DFT results

We ran rev-vdW-DF2 on TiPtSe2Te2 (P-3m1) (at 1 GPa) and found that its volume is 23.5 Å³/atom.